Task: estimate the r²SCAN+rVV10 result for sodium samarium protactinium sulfide (Na2Sm2PaS6) [C2/m, No. 12].
Answer: hole effective mass at 7° from the a axis 15 m_e and mh* (∥ b) 26 m_e

Task: estimate the r²SCAN result for lanthanum magnesium palladium antimonide (LaMgPd4Sb2) [R-3m, No. 166].
Answer: size of the Mg NMR quadrupolar coupling CQ 0.965 MHz, Mg NQR frequency ν_NQR (highest line) 0.289 MHz, EFG tensor eigenvalue Vzz for Sb -2.86 ×10²¹ V/m², η of the EFG at Sb 0.00, size of the Sb NMR quadrupolar coupling CQ 37.5 MHz and Sb NQR frequency ν_NQR (highest line) 11.3 MHz

Q: What does r²SCAN give for the Ti-Ni-Ir-Ga compound TiNiIrGa [F-43m, No. 216]?
A: The formation energy per atom is -0.7 eV/atom.

Task: estimate the r²SCAN result for Ba4LaBi3O12 [Im-3m].
Answer: N(EF) with SOC 0.18 per eV per atom